r2SCAN with HSE06 band edges predicts that a Rh-for-Mg substitution in ordered Mg0.125Zn0.875Se in F-43m (alloy with an ordered atomic arrangement) (remark: a charge may not be stable) has a highest stable defect charge state of 2 e.
r2SCAN with HSE06 band edges gives a Ce-for-In substitution in ordered In0.5Al0.5P in P-4m2 (remark: a further charge may be stable; not checked against measurements) a highest stable defect charge state of 1 e and a lowest stable defect charge state of 0.00 e.
r2SCAN with HSE06 band edges gives a Re-for-Ga substitution in ordered Ga0.25Al0.75P in P-43m (alloy with an ordered atomic arrangement) a highest stable defect charge state of 2 e and a lowest stable defect charge state of -1 e.
r2SCAN+rVV10 with HSE06 band edges predicts that a Li interstitial defect in wurtzite CdSe in P6_3mc (remark: a lower state may be missing) has a highest stable defect charge state of 1 e and a lowest stable defect charge state of 0.00 e.
HSE06 predicts that Er on Mo's site in 3R-MoS2 in R3m (remark: not checked against measurements) has a highest stable defect charge state of 0.00 e.